First-principles data

An ordered monolayer of the amine C8H19N (R-NH2 → RNH2*, R = octyl) on clean Al(111) (3.63 molecules/nm², 1 per cell) was studied in rev-vdW-DF2 (remark: this kind of calculation missed its lab check; such tilts were far too large), where its tilt of the tails from the surface normal equals 50 degrees.
Se_Si–O_i in diamond cubic silicon (Fd-3m, No. 227) (charge +1, spin 1/2, about Cs symmetry, nucleus: Si with 4 Si at 2.35 to 2.36 Å, 3.7 Å from the atom with the most spin, mean of 2 alike) was studied in DD-PBE0 on HSE06 geometries (remark: probably depends on the cell's size), where its net spin on the atom (in its Voronoi cell) equals 0.014 electrons.